Computed values

## isolated HfO2(011) slab of 5 cation layers cleaved from the bulk polar orthorhombic Pmn21 phase, indexed on a 3.4 × 5.1 × 3.8 Å cell, 1×2 cell, with 1 × (O²⁻ added on the positive face and O²⁻ taken off on the negative face) per 87 Å² cell
one-shot HSE06 on r2SCAN+rVV10 orbitals and geometries results
remark: not checked against measurements
energy of the parent bulk crystal relative to the bulk monoclinic (P21/c) phase: 136.2 meV per cation

## clean (10-10) surface of AlN, C atom (in CH3AlCl; bonded to 3 H and Al) of reacted AlMe2Cl (split into CH3AlCl (on Al and N) and CH3 (on Al)), adsorbed at an areal density of 1.08/nm²
r2SCAN ΔSCF on r2SCAN+rVV10 geometries results
remark: not checked against measurements; other products may be lower
C 1s XPS chemical shift vs. gas-phase Al(CH3)2Cl (its C bonded to 3 H and Al): -1.54 eV
initial-state part of the C 1s shift (relative to C bonded to 3 H and Al in gaseous AlMe2Cl): -0.31 eV
final-state (screening) part of the C 1s shift (relative to C bonded to 3 H and Al in gaseous AlMe2Cl): -1.23 eV

## gas-phase dissociative ionization e⁻ + Ru(EtCp)Me(CO) → RuMe(CO)⁺ + EtCp + 2 e⁻
PBE0-D3(BJ)//ωB97X-D3(BJ) results
remark: not checked against measurements
thermochemical threshold at 0 K: 11.15 eV

## Mo(110) (clean surface), tricarbonyl(trimethylenemethane)ruthenium adsorbed on a full inhibitor layer of trimethoxy(propyl)silane (bound by Si(nPr)(OMe)3 → SiC5H13O2* + CH2O* + ½ H2; 2.0 per nm²), 1.54 nm² supercell
transition-state theory on rev-vdW-DF2//r2SCAN+rVV10 results
remark: not checked against measurements; with estimated vibrations
E_a(molecular desorption, 250 °C) in the Arrhenius rate law: 0.47 eV
log10 of the molecular desorption rate constant in s⁻¹ at 150 °C: 11.9
log10 of the molecular desorption rate constant in s⁻¹ at 250 °C: 13.0

## two-atom system of uncharged Ar and Se in free space, lowest state found, head-on (180° c.m. scattering), c.m. energies
scalar-relativistic MP2 results
remark: not checked against measurements
classical turning point at 1 eV: 2.439 Å
classical turning point at 3 eV: 1.904 Å
classical turning point at 10 eV: 1.580 Å
classical turning point at 30 eV: 1.318 Å
classical turning point at 100 eV: 1.034 Å
classical turning point at 300 eV: 0.765 Å

## reaction 6 Pt(CH2CHCH2)2(g) + 5 SiH3N(CH3)2(g) → Pt6Si5(s) + 12 CH3CHCH2(g) + 4 HN(CH3)2(g) + CH3NCH2(g)
CCSD(T) with measured sublimation enthalpies and rev-vdW-DF2's formation energy of the solid results
Δ_rH(298 K): -17.66 eV

## amorphous Si-O-C network in which 9% of the atoms are C and none are H (model stoichiometry Si42C10O64), reaction Si-C + H2O → Si-OH + H-C of one molecule with one Si-C bond, for a single site chosen for its low-energy transition state, bond length 2.05 Å, the Si under attack bound to 2 O and 2 C and the departing C to 4 Si, Si–C–Si angles to the bond 100°, 101° and 113°
r2SCAN+rVV10 results
remark: not checked against measurements; the glass is a bond-switching model
E(pre-reaction complex) − E(empty glass) − E(free molecule): -0.44 eV

## amorphous In-Ga-Zn oxide (In:Ga:Zn = 2:2:1), O atom (neighbours Ga at 1.80 Å (which has 4 O), Zn at 2.06 Å (5 O), In at 2.09 Å (6 O)), defect-free, quenched sample 4
r2SCAN ΔSCF results
remark: not checked against measurements; a learned potential made the glass
O 1s XPS binding energy shift vs. the mean over O atoms in the defect-free film: -0.71 eV